{"compound": "TaMoCN", "space_group": "R3m", "system": "on the lattice of TaNbCN", "method": "GGA-PBEsol", "density of states within about 0.2 eV of the Fermi energy [states/eV per atom]": 0.371, "mean Fermi speed [10⁵ m/s]": 5.504, "free-carrier plasma energy averaged over all directions [eV]": 5.542, "unscreened plasma energy in the basal plane [eV]": 6.528, "c-axis Drude plasma frequency [eV]": 2.626, "⟨ρλ⟩ (orientational average) [10⁻¹⁶ Ω m²]": 9.774}
{"compound": "intermetallic HfNi4Al3", "space_group": "P4/mmm", "method": "HISS", "density of states within about 0.2 eV of the Fermi energy [states/eV per atom]": 0.306}
{"compound": "intermetallic Nb3MoRu2", "space_group": "Cmmm", "system": "+1.5% biaxial strain in the (001) plane, other dimensions held", "method": "r²SCAN", "density of states within about 0.2 eV of the Fermi energy [states/eV per atom]": 0.708, "energy relative to the unstrained structure [meV atom⁻¹]": 12.18, "mean in-plane stress (negative in compression) [GPa]": 7.838}
{"compound": "Mg7Zn", "space_group": "Fm-3m", "method": "r²SCAN", "remark": "doubtful: the k-mesh, or the interpolation on it, may be too coarse", "density of states within about 0.2 eV of the Fermi energy [states/eV per atom]": 0.433}